Computed values

- amorphous SiO2 with 4.1 OH groups/nm², Si atom (in C2H5OSi; bonded to O, and to 3 O of the surface) of the adsorbed product of the step O-H* + (O)2Si(OEt)2* → (O)3Si(OEt)* + EtOH (earlier: Si(OEt)4 binds at O-H and loses OEt as EtOH, then the grafted group loses OEt as EtOH to another O-H), adsorbed at a surface density of 0.69 × 10¹⁴ per cm²: HSE06 ΔSCF on r2SCAN+rVV10 geometries (remark: not checked against measurements; one small patch, and a learned potential made the glass; the surface is metastable, as it has a lower form; the product may have lower forms) core-level Si 2p3/2 binding-energy shift (relative to Si bonded to 4 O in gaseous Si(OEt)4) 1.29 eV